We ran r2SCAN on Li<sub>2</sub>Y<sub>2</sub>PaS<sub>6</sub> in C2/m, no. 12 and found that its formation energy is -2.0 eV per atom.
We ran r2SCAN+rVV10 on PaH3F9 in Cc and found that its nearest neighbours (H–F) is 0.98 Å, its nearest neighbours (F–F) is 1.95 Å and its nearest neighbours (Pa–F) is 2.02 Å.
When Ba<sub>2</sub>AgZn<sub>3</sub> in Cm, no. 8 is calculated with r2SCAN, the field gradient Vzz (Ag) is 5.78 ×10²¹ V/m² and the field gradient's asymmetry (Ag) is 0.28.
We ran r2SCAN on Rh<sub>2</sub>NiSi in Fm-3m, no. 225 and found that its permittivity at 633 nm (ε1) is 3.9 and its permittivity at 633 nm (ε2) is 25.